Computed values

Within r²SCAN+rVV10, Im-3m Cr(100) on P3121 Te(10-10) is found to have a shortest interatomic distance across the interface of 2.64 Å and an interface dipole of -0.69 eV. Im-3m Cr(100) on Fm-3m PbS(100) was studied in r²SCAN+rVV10 (remark: this method failed a lab check: work of separation), where its work per unit area to separate the interface into two free surfaces equals 1.65 J m-2. Within r²SCAN+rVV10, tetragonal Ti3Ge (101) on rhombohedral Pd20Te7 (10-11) is found to have a work per unit area to separate the interface into two free surfaces of 3.92 J m-2, a shortest interatomic distance across the interface of 2.49 Å and a contact potential of -1.11 eV. a vertical W0.5Mo0.5S2/HfS2 heterostructure of monolayers was studied in r²SCAN+rVV10, where its E_b equals 15.86 meV/Å^2, its interface spacing equals 3.374 Å and its interface dipole equals -0.029 eV.